{"formula": "CdRbSbBr₃Cl₃", "sg": "P1, No. 1", "xc": "PET-OMat-S+D3(BJ) (machine-learned potential)", "remark": "doubtful: it relaxed to a cell whose proportions differ from the given one's by over 8%", "average volume per atom [A^3/atom]": 33.3}
{"formula": "Cu₂Mg₃", "sg": "P3̄m1, No. 164", "xc": "SCAN", "average volume per atom [A^3/atom]": 17.6}
{"formula": "Nb₂PdS₄Se₂", "sg": "C2/m, No. 12", "xc": "rVV10", "average volume per atom [A^3/atom]": 20.9}
{"formula": "GaMo₂", "sg": "I4/mmm, No. 139", "xc": "rVV10", "average volume per atom [A^3/atom]": 15.9}